Compound & Case & Method & Remark & Distance from Au to its nearest atom [Å] \\
\hline
interstitial Au atom in organosilicate glass (SiCOH) with CH3:Si = 1:1 & total cell charge +1, mean over cells of the lowest-energy site & r²SCAN & this method missed its lab check; the glass is a bond-switching model & 1.97 \\